DFT results

[PBEsol] Mn₅Ir (space group Cmmm): net magnetic moment μ = 0.00 Bohr magnetons per atom